Calculated properties

Within r²SCAN+rVV10, SiMe2(NMe2)2 adsorbed on amorphous SiO2 with 2.1 OSiMe3 and 2.1 OH per nm² (coverage 0.69 per nm², intact) (remark: not checked against measurements; one small patch, and a learned potential made the glass; the surface is metastable, as it has a lower form) is found to have an adsorbate binding energy E_b (more negative = stronger binding) of -0.77 eV. Within RPBE-D3//r²SCAN+rVV10, SiMe2Cl2 adsorbed on Si(100)-(2×1), with one H on each dimer atom (coverage 0.85 per nm², intact) (remark: not checked against measurements) is found to have an adsorbate binding energy E_b (more negative = stronger binding) of -0.30 eV. Within ωB97M-V//r²SCAN+rVV10, AlEt3 adsorbed on hydroxylated α-Al2O3(0001), with 15.3 bridging OH per nm² (coverage 0.73 per nm², intact) (remark: not checked against measurements; counts from the monomer, though the vapour can be largely dimers) is found to have an adsorbate binding energy E_b (more negative = stronger binding) of -1.86 eV. Within ωB97M-V//r²SCAN+rVV10, the WCl6/m-HfO2(-111) adsorption system, fluorinated surface with 18.3 fluorine atoms/nm² (coverage 0.76 per nm², intact) (remark: not checked against measurements; the surface is metastable, as it has a lower form) is found to have an adsorbate binding energy E_b (more negative = stronger binding) of -0.58 eV. Mo(PhEt)2 adsorbed on Mo(110) precovered with 9.1 NH per nm² (1.75 nm² cell, PhEt: ethylbenzene) was studied in optB88-vdW//rev-vdW-DF2 (remark: the same calculation in rev-vdW-DF2 missed its lab check on clean surfaces; the program warned about an electronic state), where its adsorption energy ΔE_ads (exothermic negative) equals -1.09 eV. SiHF3 surface species on an MoSi2(112) slab (tetragonal, Si-terminated) was studied in r²SCAN+rVV10//rev-vdW-DF2 (remark: the same calculation in rev-vdW-DF2 missed its lab check), where its adsorption energy ΔE_ads (exothermic negative) equals -0.26 eV and its formation energy taking HF(g), SiH4(g) and H2(g) as reference states equals -4.42 eV. CpH/Ru(10-11) was studied in optB88-vdW//rev-vdW-DF2 (remark: the same calculation in rev-vdW-DF2 missed its lab check; some starts fell apart, so it may be short-lived), where its adsorption energy ΔE_ads (exothermic negative) equals -2.50 eV and its reaction energy of formation from gaseous CH4 and gaseous H2 equals 3.48 eV.